Simulation summary

Ba3NiRu2Ir3As6 [F222] was studied in r²SCAN, where its density equals 8.814 g/cm³, its mean distance to the nearest neighbour equals 2.621 Å, its lattice constant a equals 5.813 Å, its lattice constant b equals 12.78 Å, its lattice constant c equals 17.23 Å and its mean distance from Ru to its 4 nearest neighbours equals 2.435 Å.
Within PBEsol, ordered Na1.5Li0.5CuAs [Pm] is found to have a density of 3.760 g/cm³, a mean distance to the nearest neighbour of 2.626 Å, a lattice constant a of 5.472 Å, a lattice constant b of 5.150 Å, a lattice constant c of 5.642 Å and a β of the conventional cell of 101.5 °.
Within r²SCAN, Y6P2As3Sb [C2/m] is found to have a density of 5.223 g/cm³, a mean distance to the nearest neighbour of 2.862 Å, a lattice constant a of 18.00 Å, a lattice constant b of 4.126 Å, a lattice constant c of 8.282 Å and a β of the conventional cell of 103.2 °.
Within r²SCAN, ordered Zr2.5Ti0.5O4 [Cmmm] is found to have a density of 6.227 g/cm³, a mean distance to the nearest neighbour of 2.172 Å, a lattice constant a of 6.247 Å, a lattice constant b of 8.682 Å, a lattice constant c of 6.215 Å and a mean distance from Ti to its 6 nearest neighbours of 2.151 Å.
Ca2AgGaSe4 [I-42m] was studied in HSE06, where its density equals 3.930 g/cm³, its mean distance to the nearest neighbour equals 2.568 Å, its lattice constant a equals 6.317 Å, its lattice constant c equals 12.15 Å and its mean distance from Ca to its 4 nearest neighbours equals 2.822 Å.
Within r²SCAN, Sn5PbO8 [P2/m] is found to have a density of 6.557 g/cm³, a mean distance to the nearest neighbour of 2.144 Å, a lattice constant a of 7.438 Å, a lattice constant b of 3.311 Å, a lattice constant c of 9.551 Å and a β of the conventional cell of 90.57 °.
Within r²SCAN, MgCdZn4O6 [Cmmm] is found to have a density of 6.587 g/cm³, a mean distance to the nearest neighbour of 2.102 Å, a lattice constant a of 4.399 Å, a lattice constant b of 12.94 Å, a lattice constant c of 4.378 Å and a mean distance from Mg to its 6 nearest neighbours of 2.165 Å.
Within HSE06, InLuO3 [Cmcm] is found to have a density of 9.257 g/cm³, a mean distance to the nearest neighbour of 2.173 Å, a lattice constant a of 3.158 Å, a lattice constant b of 10.37 Å, a lattice constant c of 7.402 Å and a mean distance from In to its 6 nearest neighbours of 2.183 Å. When InLuO3 (P63cm) is measured, the density is 8.3 g/cm³.
Within r²SCAN, LaLuNi2Sn [Cmmm] is found to have a density of 8.958 g/cm³, a mean distance to the nearest neighbour of 2.741 Å, a lattice constant a of 10.24 Å, a lattice constant b of 10.65 Å, a lattice constant c of 3.740 Å and a mean distance from La to its 6 nearest neighbours of 2.911 Å.
La5NO2SeS3 [Cm] was studied in r²SCAN, where its density equals 5.594 g/cm³, its mean distance to the nearest neighbour equals 2.579 Å, its lattice constant a equals 15.81 Å, its lattice constant b equals 4.106 Å, its lattice constant c equals 17.08 Å and its β of the conventional cell equals 101.2 °.
ordered Mg1.5Cd0.5SnO4 [Pm] was studied in HSE06, where its density equals 5.654 g/cm³, its mean distance to the nearest neighbour equals 2.052 Å, its lattice constant a equals 5.264 Å, its lattice constant b equals 3.102 Å, its lattice constant c equals 9.905 Å and its β of the conventional cell equals 90.38 °.
Within r²SCAN, MgCd3HgO5 [Cm] is found to have a density of 8.348 g/cm³, a mean distance to the nearest neighbour of 2.217 Å, a lattice constant a of 10.47 Å, a lattice constant b of 4.634 Å, a lattice constant c of 7.343 Å and a β of the conventional cell of 134.2 °.
Within r²SCAN+rVV10, Sn2GeCl8 [P2_1/c] is found to have a density of 3.473 g/cm³, a mean distance to the nearest neighbour of 2.410 Å, a lattice constant a of 6.862 Å, a lattice constant b of 6.367 Å, a lattice constant c of 13.96 Å and a β of the conventional cell of 111.5 °.
Within PBEsol, ordered Mg0.5Zn0.5S0.75Se0.25 [Amm2] is found to have a density of 3.398 g/cm³, a mean distance to the nearest neighbour of 2.379 Å, a lattice constant a of 3.943 Å, a lattice constant b of 7.846 Å, a lattice constant c of 11.20 Å and a mean distance from Zn to its 4 nearest neighbours of 2.370 Å.
Within HSE06+D3, Ti2PtS4Se2 [Cm] is found to have a density of 5.273 g/cm³, a mean distance to the nearest neighbour of 2.376 Å, a lattice constant a of 17.58 Å, a lattice constant b of 3.486 Å, a lattice constant c of 5.931 Å and a β of the conventional cell of 91.04 °.
Within PBEsol, Fe4Pd3Ni [I4/mmm] is found to have a density of 9.880 g/cm³, a mean distance to the nearest neighbour of 2.588 Å and a mean distance from Fe to its 12 nearest neighbours of 2.614 Å.
ordered InTe0.5S0.5 [Ima2] was studied in HSE06, where its density equals 5.391 g/cm³, its mean distance to the nearest neighbour equals 2.805 Å, its lattice constant a equals 6.858 Å, its lattice constant b equals 8.410 Å, its lattice constant c equals 8.317 Å and its mean distance from Te to its 2 nearest neighbours equals 2.816 Å.
AlGa3NPAs2 [Cm] was studied in r²SCAN, where its density equals 4.790 g/cm³, its mean distance to the nearest neighbour equals 2.144 Å, its lattice constant a equals 7.523 Å, its lattice constant b equals 7.532 Å, its lattice constant c equals 6.471 Å and its β of the conventional cell equals 125.4 °.
SrCaPd2Ga4Si2 [C2] was studied in r²SCAN, where its density equals 5.970 g/cm³, its mean distance to the nearest neighbour equals 2.627 Å, its lattice constant a equals 5.927 Å, its lattice constant b equals 10.67 Å, its lattice constant c equals 5.946 Å and its β of the conventional cell equals 91.28 °.
Hf2VSe6 [R-3] was studied in r²SCAN+D3(BJ), where its density equals 6.976 g/cm³, its mean distance to the nearest neighbour equals 2.572 Å, its lattice constant a equals 6.309 Å, its lattice constant c equals 18.27 Å and its mean distance from Hf to its 6 nearest neighbours equals 2.642 Å.
Ag4Au5Cu6 [R3] was studied in PBEsol, where its density equals 12.47 g/cm³, its mean distance to the nearest neighbour equals 2.563 Å, its lattice constant a equals 7.313 Å, its lattice constant c equals 15.51 Å, its mean distance from Au to its 6 nearest neighbours equals 2.659 Å and its mean distance from Ag to its 6 nearest neighbours equals 2.593 Å.
ordered Al4P2.5As0.5Bi [Pm] was studied in HSE06, where its density equals 3.869 g/cm³, its mean distance to the nearest neighbour equals 2.422 Å, its lattice constant a equals 8.089 Å, its lattice constant b equals 4.032 Å, its lattice constant c equals 12.06 Å and its β of the conventional cell equals 109.6 °.
Within HSE06, ordered Mg0.75Zn0.25WO4 [C2] is found to have a density of 7.114 g/cm³, a mean distance to the nearest neighbour of 1.871 Å, a lattice constant a of 9.388 Å, a lattice constant b of 11.40 Å, a lattice constant c of 6.766 Å and a β of the conventional cell of 133.2 °.
Within PBEsol, ordered Cs0.375Na0.625Te [Cm] is found to have a density of 4.285 g/cm³, a mean distance to the nearest neighbour of 3.209 Å, a lattice constant a of 13.30 Å, a lattice constant b of 9.529 Å, a lattice constant c of 9.397 Å and a β of the conventional cell of 92.99 °.